First-principles data

r²SCAN+rVV10 run on DyPSe4 (P-1) finished: distance between the nearest phosphorus and selenium atoms = 2.16 angstrom, distance between the nearest dysprosium and selenium atoms = 2.83 angstrom
r²SCAN+rVV10 run on C6H16N2O6P2Pb (C2/c) finished: CBM effective mass = 2.50 m0
DFT-r2SCAN run on Cr2Mo4V5 (P-1) finished: plasma frequency = 4.10 eV, root-mean-square Fermi velocity = 3.41 ×10⁵ m/s, interconnect figure of merit ρλ = 11.0 ×10⁻¹⁶ Ω m², ħω_p,min = 3.32 eV, maximum Drude plasma frequency = 5.01 eV, ρ0λ along the best axis = 7.95 ×10⁻¹⁶ Ω m²
DFT-r2SCAN run on GeRh2Ti (I4/mmm) finished: mean Rh Bader volume = 16.6 Å3, mean Ti Bader volume = 9.1 Å3, mean Ge Bader volume = 14.1 Å3
r²SCAN+rVV10 run on S5Sn4 (I4/m) finished: bulk modulus = 54 GPa
DFT-r2SCAN run on filled skutterudite Fe4Sb12Yb finished: E_form = -0.08 eV atom⁻¹
DFT-r2SCAN run on Co2Ni2Pt5 (C2/m) finished: net magnetization = 0.88 μ_B/atom
DFT-r2SCAN run on MnTi3Te6 (R-3) finished: modulus of elasticity in shear = 27.9 GPa, E = 67.9 GPa, Poisson's coefficient ν = 0.21, theoretical density = 6.09 g/cm^3, bulk modulus B = 38.8 GPa, AU = 0.31
DFT-r2SCAN run on Mg3In12Sn (P4/mmm) finished: absorption cross section per unit volume of a small sphere in water from 400 to 700 nm = 3.5 μm²/μm³, absorption cross section per unit volume of a small sphere in water from 700 to 1350 nm = 0.82 μm²/μm³
DFT-r2SCAN run on Ca10Pt7Si3 (P63/mcm) finished: Ca 3d partial density of states at the Fermi level per eV per Ca atom = 0.12, Pt 5d partial density of states at the Fermi level per eV per Pt atom = 0.080, Si 3p partial density of states at the Fermi level per eV per Si atom = 0.28
DFT-HSE06 run on PS2Sc3 (Immm) finished: calculated energy gap = 0.00 eV
r²SCAN+SOC run on C8H5CrNO3 (P21/c) finished: spin splitting of the valence band = 0.00 meV, spin-splitting parameter α of the valence band = 0.00 eV Å, conduction band spin-splitting energy = 0.00 meV, spin-splitting coefficient α for conduction electrons = 0.00 eV Å
r²SCAN+rVV10 run on K5NpS6 (C2/m) finished: atomic volume = 28.4 Å³ per atom
r²SCAN+rVV10 run on RbSrSbS4 (P21/m) finished: magnitude of the Sr quadrupole coupling constant = 26.5 MHz, highest ν_NQR(Sr) = 4.12 MHz, EFG Vzz (Sb) = -2.41 ×10²¹ V/m², η of the EFG at Sb = 0.38, magnitude of the Sb quadrupole coupling constant = 31.7 MHz, highest ν_NQR(Sb) = 9.26 MHz
DFT-r2SCAN run on Mn (Im-3m) finished: ε2^inter(0.5 eV) = 9.3, ε2^inter(0.75 eV) = 4.7, ε2^inter(1 eV) = 2.8, ε2^inter(1.25 eV) = 4.4, ε2^inter(1.5 eV) = 5.1, ε2^inter(2 eV) = 8.1
DFT-r2SCAN run on Ca2MgIn (Cmcm) finished: 44 component of the elastic stiffness tensor in Voigt notation = 32.8 GPa, 55 component of the elastic stiffness tensor in Voigt notation = 13.4 GPa, 66 component of the elastic stiffness tensor in Voigt notation = 18.9 GPa
DFT-r2SCAN run on AlY3 (Immm) finished: average interband ε₂ between 800 and 2500 nm = 31
DFT-r2SCAN run on cubic F6KRb2Sc finished: ratio of bulk modulus to shear modulus = 2.41, longitudinal sound velocity vL = 4.28 km/s, vt = 2.21 km/s, Debye-averaged speed of sound = 2.48 km/s, characteristic Debye temperature Θ = 279 K, glass limit of κ_lat = 0.70 W/(m·K)
r²SCAN+U run on monoclinic FeO4P finished: ratio of bulk modulus to shear modulus = 1.90, longitudinal sound velocity vL = 5.76 km/s, vt = 3.20 km/s, Debye-averaged speed of sound = 3.57 km/s, characteristic Debye temperature Θ = 442 K, glass limit of κ_lat = 1.2 W/(m·K)
DFT-r2SCAN run on N3SnZr4 (P63/mmc) finished: atomic volume = 14.6 Å³ per atom
r²SCAN+rVV10 run on Bi2Ca2Zn (Ibam) finished: CIELAB lightness L* = 73, a* value = 0.00, b* coordinate in CIELAB colour space = -2, chroma in the CIE L*a*b* colour space = 2
DFT-r2SCAN run on La4Sn8Ti (Pmm2) finished: E_form = -0.65 eV atom⁻¹
DFT-r2SCAN run on Mg4PdZn3 (P4/mmm) finished: absorption cross section per unit volume of a small sphere in water from 400 to 700 nm = 11 μm²/μm³, absorption cross section per unit volume of a small sphere in water from 700 to 1350 nm = 1.5 μm²/μm³
r²SCAN+rVV10 run on Br2Mg (P-3m1) finished: in-plane (ab) hole effective mass = 4.2 m0, hole effective mass along the c axis = 0.52 m0
DFT-r2SCAN run on Fe2NiPt9 (P4/mmm) finished: plasma frequency = 5.37 eV, root-mean-square Fermi velocity = 4.69 ×10⁵ m/s, interconnect figure of merit ρλ = 9.35 ×10⁻¹⁶ Ω m², ħω_p,min = 5.07 eV, maximum Drude plasma frequency = 5.51 eV, ρ0λ along the best axis = 8.62 ×10⁻¹⁶ Ω m²
DFT-r2SCAN run on AgMg3Pt2 (Cmmm) finished: ε2^inter(0.5 eV) = 71, ε2^inter(0.75 eV) = 45, ε2^inter(1 eV) = 38, ε2^inter(1.25 eV) = 26, ε2^inter(1.5 eV) = 17, ε2^inter(2 eV) = 12
r²SCAN+U shifted to the HSE06 gap run on La2Ni2O5 (C2/c) finished: absorption threshold for vertical transitions at α = 1 μm⁻¹ = 3.30 eV, calculated E_onset − Eg = 0.09 eV, absorption threshold for vertical transitions at α = 10 μm⁻¹ = 3.40 eV, direct contribution to the absorption coefficient at 589 nm = 0.00 per μm, ideal solar cell efficiency for a 0.5 μm thick absorber with direct absorption only = 2.2 %
r²SCAN+U run on CoO4Rb2 (Pnma) finished: distance between the nearest cobalt and oxygen atoms = 1.64 angstrom, distance between the nearest rubidium and oxygen atoms = 2.83 angstrom
DFT-r2SCAN run on ScCmO3 (Pnma) finished: Sc 3d orbital occupancy per atom = 1.2, occupied Sc 3d band centre relative to the VBM = -2.85 eV, occupation number n_6d per Cm atom = 1.2, centre of the filled Cm 6d band with respect to the valence band maximum = -2.84 eV, occupation number n_5f per Cm atom = 7.1, centre of the filled Cm 5f band with respect to the valence band maximum = -0.75 eV
DFT-r2SCAN run on LaO9Sb3 (Cmcm) finished: La 5d orbital occupancy per atom = 1.0, occupied La 5d band centre relative to the VBM = -2.83 eV, La 4f orbital occupancy per atom = 0.2, occupied La 4f band centre relative to the VBM = -1.96 eV, Sb 5s orbital occupancy per atom = 0.7, occupied Sb 5s band centre relative to the VBM = -8.21 eV
DFT-r2SCAN run on Hf5In5Ti2 (C2/m) finished: maximum sphere-projected spin moment = 0.57 μ_B
DFT-r2SCAN run on BaCuO7P2 (P-1) finished: me*[100] = 8.9 m0